Calculated properties

Formula	Space group	System	Method	Remark	Result
CuAl2O4	I41/amd	Mn substituting for Cu, 1 in 4	rev-vdW-DF2	doubtful: it includes the strain energy of another functional's geometry	substitution energy -2.25 eV
barium iridium aluminum oxide BaIrAlO₆	P312	(112̄0) slab, d_slab = 5.1 Å	TM	-	ionisation energy 5.92 eV
zinc mercury sulfide ZnHg₂S₃	P1	-	DD-r²SCANH	-	calculated band gap 1.97 eV
Zr8Al4CN3	P-3m1	P substituting for N (site 2 of 2), 1 in 9	PBEsol	-	substitution energy 2.14 eV